* BeGa₂SiN₄ (Pc): DFT (r2SCAN) E_form -1.0 eV/atom
* ScCoNi₄ (F4̄3m): DFT (r2SCAN) E_form -0.2 eV/atom
* HfTa₂O₇ (C2/c): r2SCAN+rVV10 E_form -3.3 eV/atom
* ZrFeSi (P4/nmm): DFT (r2SCAN) E_form -0.7 eV/atom
* lithium thiogallate (LiGaS₂) (Pca2₁): r2SCANh E_form -1.2 eV/atom
* CoNi2Zn2P2S2 (P1): r2SCAN+rVV10 E_form -0.6 eV/atom
* Mo₂MnIr₉ (P6₃/mmc): r2SCAN+rVV10 E_form -0.3 eV/atom
* SrCoSb₂S₅ (P2₁/c): DFT (r2SCAN) E_form -0.8 eV/atom
* ZrCo5 (F-43m): DFT (PBEsol) E_form -0.1 eV/atom
* MgMnFeS3 (P4/nmm): r2SCAN+rVV10 E_form -1.1 eV/atom
* Be2Sb2O7 (P-1): DFT (PBEsol) E_form -1.9 eV/atom
* Sn₅Te₄ (R3̄m): r2SCAN+rVV10 E_form -0.2 eV/atom
* Cu₃As₂ (P2/m): r2SCAN+rVV10 E_form 0.0 eV/atom
* MgNiAs (Pnma): DFT (r2SCAN) E_form -0.5 eV/atom
* Ag₃AlP₂ (I4̄2d): r2SCAN+rVV10 E_form 0.0 eV/atom
* Ca₃InSbTe₃ (Pm3̄m): r2SCAN+rVV10 E_form -1.2 eV/atom